[rigid-ion Morse (force field)] MgZrTiO5 (C2/m): Hill-averaged shear modulus G_H = 71.54 GPa, E_Hill = 186.9 GPa, polycrystalline Poisson's ratio ν (Hill average) = 0.306, isotropic aggregate V_P = 8.049 km/s, aggregate shear-wave velocity V_S = 4.254 km/s, θ_D^el = 605.6 K
[vdW-DF2] LiH3N3C3O3Cl (R3m), point defect v_H[0], 28-atom supercell, referenced to the pure elements (remark: doubtful: it includes the strain energy of another functional's geometry): formation enthalpy = 2.6 eV